compound & symmetry & observed & method & remark & result \\
\hline
UBi & R-3m & UBi (Fm-3m): ordered moment = 3 μB (for U, neutron diffraction) & r2SCAN+rVV10 & - & U magnetic moment 2.71 μ_B; Bi magnetic moment -0.10 μ_B \\
K₂Er₂NpSe₆ & No. 12 & - & r2SCAN+rVV10 shifted to the HSE06 gap & - & refractive index extrapolated to infinite wavelength 2.25; electronic contribution to the dielectric constant 5.07; n(589 nm) 2.40; optical anisotropy Δn in the long-wavelength limit 0.200; birefringence at 589 nm 0.280; lowest photon energy with direct absorption coefficient α_dir ≥ 1 μm⁻¹ 2.73 eV \\
ZrRhCu & No. 44 & - & DFT-r2SCAN & - & ⟨V_Bader⟩(Zr) 13.1 Å^3; ⟨V_Bader⟩(Rh) 19.7 Å^3; ⟨V_Bader⟩(Cu) 14.5 Å^3 \\
FrK₄Cl₅ & No. 71 & - & r2SCAN+rVV10 & - & formation energy -2.25 eV per atom \\
Pb2Pa2O7 & Cmmm & - & DFT-r2SCAN & - & m_h* (∥ c) 0.82 m0; m_h* (∥ a) 0.93 m0; effective mass of holes in the b direction 1.2 m0 \\
Zr₆TaIn₅ & No. 65 & - & DFT-r2SCAN & - & bulk modulus B_0 105 GPa \\
WFe₁₄Si & No. 65 & - & DFT-r2SCAN & - & calculated bandgap 0.00 eV \\
Mg₂MnGa₃ & No. 63 & - & DFT-r2SCAN & - & DOS at E_F 0.32 per eV per atom \\
Mn₃Pt₇ & No. 12 & - & DFT-r2SCAN & - & single-crystal elastic constant C46 -2.7 GPa \\
Sr₂Ag₄Sn₃Bi & No. 115 & - & DFT-r2SCAN & - & Sr 4d partial density of states at the Fermi level per eV per Sr atom 0.36; Ag 4d partial density of states at the Fermi level per eV per Ag atom 0.079; Sn 5s partial density of states at the Fermi level per eV per Sn atom 0.052; Sn 5p partial density of states at the Fermi level per eV per Sn atom 0.64; Bi 6s partial density of states at the Fermi level per eV per Bi atom 0.042; Bi 6p partial density of states at the Fermi level per eV per Bi atom 0.46 \\
K₃Ho₃US₈ & No. 166 & - & DFT-HSE06 & 4f levels left out & calculated bandgap 2.78 eV \\
Cs2Na2P2S6 & C2/m & - & r2SCAN+rVV10 & - & electron effective mass m* 0.71 m0 \\
Rb₃NdTb₂S₆ & No. 12 & - & r2SCAN+rVV10 & - & effective mass of holes in the b direction 0.64 m0; m_h* (∥ a) 0.64 m0; hole effective mass perpendicular to the ab plane 4.1 m0 \\
Sn₄Sb₂AsSe & No. 42 & - & r2SCAN+rVV10 & - & cell volume per atom 27.2 Å^3/atom \\
Mn₂(PO₄)F & No. 15 & - & r2SCAN+U & - & electron effective mass m* 0.49 m0 \\
ZrCo₄Zn & No. 216 & - & DFT-r2SCAN & - & mass density 8.37 g/cm³ \\
Ag₂Au₃Ge & No. 11 & - & DFT-r2SCAN & - & d_NN(Au–Ge) 2.63 Å; d_NN(Ag–Au) 2.78 Å \\
Ce₃Cr₂N₆ & No. 139 & - & DFT-r2SCAN & - & d_NN(Cr–N) 1.91 Å; d_NN(Ce–N) 2.26 Å \\
La₂₁Mn₈C₁₂Sb₇ & No. 225 & - & DFT-r2SCAN & - & V_zz at the Mn nucleus 4.76 ×10²¹ V/m²; EFG asymmetry parameter η at the Mn site 0.76; absolute value of eQV_zz/h at the manganese nucleus 38.0 MHz; frequency of the uppermost Mn NQR line 10.4 MHz; V_zz at the C nucleus 1.32 ×10²¹ V/m²; EFG asymmetry parameter η at the C site 0.57 \\
MnSn₃ & No. 2 & - & DFT-r2SCAN & - & cell volume per atom 24.2 Å^3/atom \\
SrCd3Br8 & R-3m & - & r2SCAN+rVV10 & - & density-of-states mass of conduction electrons 0.32 m0; effective density of states in the conduction band at room temperature 4.6e+18 per cm³; energy difference between the first and second conduction bands 0.57 eV; m_h 2.3 m0; hole DOS effective mass 14 m0; effective density of states for holes at room temperature 1.3e+21 per cm³ \\
Rh2IrGa3 & P4/mmm & - & DFT-r2SCAN & - & imaginary dielectric function ε_2 (interband only) at 3 eV 12; imaginary dielectric function ε_2 (interband only) at 5 eV 5.4 \\
CCl₂F₂ & No. 43 & - & r2SCAN+rVV10 shifted to the HSE06 gap & - & lowest photon energy with direct absorption coefficient α_dir ≥ 1 μm⁻¹ 7.31 eV; calculated onset–gap separation (E_onset − E_gap) 0.04 eV; lowest photon energy with direct absorption coefficient α_dir ≥ 10 μm⁻¹ 7.61 eV; optical absorption coefficient for vertical transitions at a wavelength of 589 nm 0.00 per μm; photovoltaic efficiency limit of a 0.5 μm film from direct optical transitions 0.0 % \\
Y₂Pd₅Cu & No. 55 & - & DFT-r2SCAN & - & volume-specific absorption cross-section σ_abs/V of a small sphere in H₂O (400–700 nm) 9.7 μm²/μm³; volume-specific absorption cross-section σ_abs/V of a small sphere in H₂O (700–1350 nm) 2.6 μm²/μm³ \\